Calculated properties

With RS-DDH, we obtain for a neutral missing barium atom (VBa) in BaIn$_{2}$O$_{4}$ (space group Fd$\bar{3}$m, No. 227) (28-atom cell) a calculated gap between the highest occupied and lowest unoccupied levels of 2.055 eV, a net spin magnetisation per cell of 2 μ_B and a largest on-site spin moment of 0.452 μ_B.
Calculations on a neutral missing tin atom (VSn) (site 2 of 2) in MgSn$_{2}$HgTe$_{4}$ (space group P2/m, No. 10) (32-atom cell) with BLYP yield a DOS near E$_{F}$ (about ±0.4 eV) of 0.254 states/eV per atom.
Calculations on lead replacing tin (PbSn) in UAu$_{2}$Sn (space group R$\bar{3}$m, No. 166) (1 in 8) with DFT-LDA yield a DOS near E$_{F}$ (about ±0.4 eV) of 1.899 states/eV per atom, a net spin magnetisation per cell of 0.000 μ_B and a largest on-site spin moment of 1.956 μ_B.
Calculations on the (100) face of TiMo$_{2}$Ga$_{2}$ (space group P4/mbm, No. 127) (13.3 Å film) with DFT (PBEsol) yield a DOS near E$_{F}$ (about ±0.2 eV) of 0.708 states/eV per atom.
With r²SCAN+D3(BJ), we obtain for a freestanding sheet of TaMoSe$_{4}$ (space group Pmma, No. 51) (3 layers) an E$_{vac}$ − E$_{F}$ of 5.63 eV.
Calculations on Hg6TeS5 (space group P1) with DFT (PBEsol) yield a harmonic average of the effective mass of holes over crystal directions of 0.782 m_e and an enthalpy of mixing ΔH$_{mix}$ from the P3221 end members HgTe and HgS of 17.19 meV atom⁻¹.
Calculations on magnesium replacing copper (MgCu) (site 5 of 5) in Pt$_{4}$NiCu$_{11}$ (space group Fmmm, No. 69) (1 in 22) with DFT (PBEsol) yield a substitutional energy of -0.94 eV.
Calculations on a neutral missing zinc atom (VZn) (site 2 of 3) in MgHgZn$_{3}$Te$_{5}$ (space group Cm, No. 8) (30-atom cell, from the pure elements) with r2SCAN meta-GGA (remark: doubtful) yield a defect formation energy of 2.70 eV.
Calculations on MgSc$_{2}$InN (space group P4/mmm, No. 123) with DFT-LDA yield a DOS near E$_{F}$ (about ±0.4 eV) of 0.293 states/eV per atom.
Calculations on the (100) face of LaRhNiSnAs (space group P4/nmm, No. 129) (12.8 Å film) with HSE06 hybrid DFT (remark: doubtful: it includes the strain energy of another functional's geometry) yield a surface formation energy of 1.03 J/m2.
Calculations on a freestanding sheet of MgPSe$_{3}$ (space group R$\bar{3}$, No. 148) (2 layers) with r²SCAN+rVV10 yield an electron affinity (EA) of 3.76 eV.
Calculations on a (10$\bar{1}$0)-cut slab of MoPd$_{5}$ (about 8 Å thick ({11-20} on the underlying hexagonal axes)) with DFT (PBEsol) yield an E$_{vac}$ − E$_{F}$ of 4.88 eV.
With r²SCAN+D3(BJ), we obtain for a freestanding sheet of VCl$_{3}$ (space group C2/m, No. 12) (1 layer) (remark: doubtful) a net magnetic moment μ of 0.50 μB per atom.
With r2SCAN meta-GGA, we obtain for a neutral missing antimony atom (VSb) in B$_{3}$PAsSb (space group Cm, No. 8) (36-atom cell, from the pure elements) a defect formation energy of 4.24 eV.
Calculations on cubic La$_{2}$O$_{3}$ with DFT (PBEsol) yield a formation enthalpy of -3.52 eV atom⁻¹. Experimentally, La2O3 (P-3m1) has a formation enthalpy of -428.5 kcal/mol (298 K).
With r2SCAN meta-GGA, we obtain for the (110) face of Pd$_{3}$Cu$_{2}$ (space group P4/mmm, No. 123) (7.7 Å film) an E$_{vac}$ − E$_{F}$ of 4.98 eV.
With MACE-MPA-0 (machine-learned potential), we obtain for Re$_{8}$CrFeSi$_{6}$ (space group I$\bar{4}$2m, No. 121) a bulk modulus B of 322 GPa.
Calculations on Sc2Ti2SiGe (space group Imma) with r2SCAN meta-GGA yield a DOS near E$_{F}$ (about ±0.4 eV) of 0.791 states/eV per atom and an enthalpy of mixing ΔH$_{mix}$ from the P4/nmm end members ScTiSi and ScTiGe of 0.201 meV atom⁻¹.
With r2SCAN meta-GGA, we obtain for MgHg$_{4}$Se$_{4}$Te (space group I$\bar{4}$m2, No. 119) a lattice parameter along the a axis of 4.418 Å, a length of lattice vector c of 30.79 Å, a ρ of 7.019 g cm⁻³, an average nearest-neighbor distance of 2.672 Å and an average distance from Se to its 4 nearest neighbors of 2.665 Å.
Calculations on the (11$\bar{2}$0) face of Ca$_{2}$Ni$_{3}$CuSi$_{2}$ (space group P3m1, No. 156) (4.0 Å film) with HSE12s yield an E$_{vac}$ − E$_{F}$ of 3.51 eV.
Calculations on the (100) surface of SrAgZnSi2 (space group I-4m2) (6.4 Å film) with r²SCAN+D3(BJ) yield a DOS near E$_{F}$ (about ±0.2 eV) of 0.424 states/eV per atom.
Calculations on a neutral missing oxygen atom (VO) (4-fold site) in KBO$_{2}$ (space group R$\bar{3}$c, No. 167) (48-atom cell) with HSE06 hybrid DFT yield a mean outward relaxation of the nearest neighbours around the defect of -0.263 Å and a largest displacement of a host atom of 0.500 Å.
Calculations on cadmium replacing scandium (CdSc) in Sc$_{3}$TiN$_{4}$ (space group Pm$\bar{3}$m, No. 221) (8.33% Cd) with r²SCAN+rVV10 yield a DOS near E$_{F}$ (about ±0.4 eV) of 0.170 states/eV per atom.
Calculations on Cs3K2LiBi2 (space group R-3m) with HSE06 hybrid DFT yield a ρ of 4.201 g cm⁻³, an average nearest-neighbor distance of 3.409 Å, a lattice parameter along the a axis of 6.395 Å, a length of lattice vector c of 30.19 Å and an average distance from Cs to its 14 nearest neighbors of 4.164 Å.